With r2SCAN+U, we obtain for InTiF4 (Pnna) a density of 4.20 g/cm^3 and an energy above the convex hull of competing phases of 2 meV per atom.
Calculations on TiW2O7 (P-1, no. 2) with r2SCAN+U+rVV10 yield a maximum on-site magnetic moment of 0.67 Bohr magnetons, a magnetization of 0.00 T and an energy by which FM order is favored over the best competing order of -124 meV per magnetic atom.
Calculations on Cu3HgO4 (P-1, no. 2) with r2SCAN+U yield a V/N of 11.9 Å³ per atom.
Calculations on the (100) surface of MnCoAl2 (I4/mmm) with r2SCAN yield an E_surf of 1.94 J/m2.
With r2SCAN+rVV10, we obtain for Al2O2(CO3) (P21, no. 4) a V/N of 11.2 Å³ per atom.
Calculations on Zr2IrPtGeSb (Pmm2, no. 25) with r2SCAN yield a magnetization M of 0.00 μB per atom.
With r2SCAN+U, we obtain for Li5Fe3(PO4)4 (P21/c, no. 14) (element: Li) a mean Li–host binding energy of 4.61 eV, an average voltage for complete lithium deintercalation of 4.61 V, a relative volume increase over the lattice with all lithium extracted of -5.1 %, an energy above competing phases after complete Li removal of 172 meV per atom and a specific energy as a positive electrode material in lithium cells of 1061 Wh/kg.
Calculations on K4PbO4 (P-1, no. 2) with HSE06 yield a computed band gap of 3.23 eV.